Compound; Space group; System; Functional; Remark; Result
wakefieldite (YVO4); -; substitutional Pt impurity at the vanadium site (Pt_V), 16.7% Pt doping; r2SCAN; -; "unit-cell parameter a 7.132 Å; cell length c 6.389 Å; average bond length at the dopant site (4 nearest neighbors) 1.875 Å; volume change per atom 1.514 %"
Ca2MnAlO5; #8; substitutional Si impurity at the Al site (SiAl), on 1 of 4 sublattice sites; r2SCAN; -; "unit-cell parameter a 7.660 Å; cell length b 14.85 Å; cell length c 5.281 Å; average bond length at the dopant site (4 nearest neighbors) 1.647 Å; volume change per atom 1.451 %"
MgCd3S4; P3m1; Au substituting for Cd (site 1 of 3), 1 in 12; r2SCAN; -; "unit-cell parameter a 4.106 Å; cell length c 13.46 Å; average bond length at the dopant site (4 nearest neighbors) 2.484 Å; volume change per atom -0.755 %"
SbSeI; #14; substitutional S impurity at the I site (SI), on 1 of 12 sublattice sites; rev-vdW-DF2; -; "unit-cell parameter a 4.117 Å; cell length b 10.46 Å; cell length c 8.740 Å; average bond length at the dopant site (2 nearest neighbors) 2.555 Å; volume change per atom -0.937 %"
Mg2Nb2O7; #2; -; HSE06; -; "unit-cell parameter a 5.282 Å; cell length b 5.401 Å; cell length c 10.39 Å"
In10Sn4Bi; I4/m; -; PBEsol; -; "unit-cell parameter a 11.16 Å; cell length c 7.359 Å"
CrB-type YSi; -; substitutional La impurity at the Y site (LaY), on 1 of 16 sublattice sites; r2SCAN; -; "unit-cell parameter a 4.310 Å; cell length b 10.61 Å; cell length c 3.850 Å; average bond length at the dopant site (7 nearest neighbors) 3.080 Å; volume change per atom 1.288 %"
MgCrFe2B4; #47; substitutional C impurity at the B site (CB) (3-fold site), on 1 of 16 sublattice sites; r2SCAN; doubtful; "unit-cell parameter a 2.989 Å; cell length b 2.927 Å; cell length c 8.404 Å; average bond length at the dopant site (3 nearest neighbors) 1.686 Å; volume change per atom 1.835 %"
Y5Ge3; #69; -; r2SCAN; -; "unit-cell parameter a 11.00 Å; cell length b 11.00 Å; cell length c 13.32 Å"
KScSeTe; #160; -; HSE06; -; "unit-cell parameter a 4.136 Å; cell length c 23.69 Å; mass density 4.125 g/cm³; average nearest-neighbor distance 2.942 Å; minimum distance between any two atoms 2.771 Å"
ZrTiN2; #5; substitutional Sn impurity at the Ti site (SnTi) (site 2 of 3), on 1 of 8 sublattice sites; PBEsol; -; "unit-cell parameter a 10.82 Å; cell length b 6.275 Å; cell length c 5.411 Å; average bond length at the dopant site (6 nearest neighbors) 2.178 Å; volume change per atom 2.043 %"
Zr8In2C3N3; #164; -; r2SCAN; -; "unit-cell parameter a 3.323 Å; cell length c 25.50 Å"
PtTe; #166; substitutional Ca impurity at the Pt site (CaPt), 12.5% Ca doping; r2SCAN+rVV10; -; "unit-cell parameter a 4.064 Å; cell length c 20.19 Å; average bond length at the dopant site (6 nearest neighbors) 2.927 Å; volume change per atom 4.870 %"
CsTlIn2I4; #10; substitutional K impurity at the Cs site (KCs), on 1 of 4 sublattice sites; r2SCAN; -; "unit-cell parameter a 8.755 Å; cell length b 5.060 Å; cell length c 8.822 Å; average bond length at the dopant site (6 nearest neighbors) 3.527 Å; volume change per atom -1.755 %"
CoSe; P-3m1; P substituting for Se, 1 in 18; r2SCAN+rVV10; -; "unit-cell parameter a 3.672 Å; cell length c 6.138 Å; average bond length at the dopant site (4 nearest neighbors) 2.131 Å; volume change per atom -0.606 %"
NiAgCu2Al6; #8; -; r2SCAN; -; "unit-cell parameter a 12.25 Å; cell length b 4.122 Å; cell length c 7.257 Å; mass density 5.042 g/cm³; average nearest-neighbor distance 2.444 Å; cell angle beta (conventional cell) 125.0 degrees"